Calculated properties

Task: estimate the PBEsol on HSE06 geometries result for N on O's site next to Ta on Hf's site in HfZrO4 (space group Pc) (polar orthorhombic phase, Hf and Zr in alternate (001) planes, charge -1, spin 1/2, on the O site with 2 Hf and 2 Zr at a mean 2.19 Å, about C1 symmetry, nucleus: Ta with 1 N at 2.03 Å and 6 O at 2.06 to 2.35 Å, part of the defect and with the most spin) (remark: transition-metal guests' couplings missed their lab check; the orbital term is left out, and may be large; the isotropic part lacks core polarization).
Answer: dipolar hyperfine coupling constant of ¹⁸¹Ta (T in A∥ = a_iso + 2T) -45.4 MHz